{"compound": "nickel silicide (NiSi)", "space_group": "Pnma, orthorhombic", "system": "additional atom of rhodium, in a Ni site, the original Ni pushed off it", "method": "DFT (r2SCAN)", "partial charge on rhodium from Bader analysis [e]": -1.17, "μ(Rh) [Bohr magnetons]": 0, "Ω_rel [Å^3]": 17.8, "nearest Rh–Si separation [Å]": 2.31, "nearest Rh–Ni separation [Å]": 2.60}
{"compound": "wurtzite GaN", "system": "substitutional rhodium impurity at the gallium site, charge +2, atom: Rh with 4 N at 1.92 to 1.95 Å, part of the defect", "method": "DFT (r2SCAN)", "ground-state q_Bader(Rh) [e]": 1.15}
{"compound": "Mo2C", "space_group": "Pbcn", "system": "Rh migration by the interstitial mechanism, axes a < c < b", "method": "DFT (r2SCAN)", "q_Bader(Rh) at the transition state [e]": -0.49, "local magnetic moment on Rh in the transition state [Bohr magnetons]": 0, "relaxation volume at the saddle point [Å^3]": 17.8, "d_min(Rh-Mo) at the TS [Å]": 2.24, "d_min(Rh-C) at the TS [Å]": 2.29}
{"compound": "tantalum boride (TaB2)", "space_group": "P6/mmm, hexagonal", "system": "rhodium diffusing interstitially", "method": "DFT (r2SCAN)", "q_Bader(Rh) at the transition state [e]": -0.75, "local magnetic moment on Rh in the transition state [Bohr magnetons]": 0, "relaxation volume at the saddle point [Å^3]": 26.2, "d_min(Rh-B) at the TS [Å]": 2.08, "d_min(Rh-Ta) at the TS [Å]": 2.20}
{"compound": "an extra Rh atom in borosilicate glass with four B to 15 Si", "system": "charge 0, mean over cells' lowest sites", "method": "DFT (r2SCAN)", "remark": "the glass is a bond-switching model", "Bader partial charge of rhodium [e]": 0.22, "total magnetisation [Bohr magnetons]": 1}
{"compound": "Rh_i in a-SiBCN:H (8% H)", "system": "charge q = 0, average of all cells", "method": "DFT (r2SCAN)", "remark": "the glass is a bond-switching model; charge or spin leaves the guest in some cells", "Bader net charge qB of Rh at the top of the migration barrier [e]": 0.29, "total spin magnetic moment at the top of the migration barrier [Bohr magnetons]": 1, "nearest-neighbor distance of Rh at the transition state of migration [Å]": 2.15, "E_strain(TS) of the amorphous host, migration [eV]": -0.15}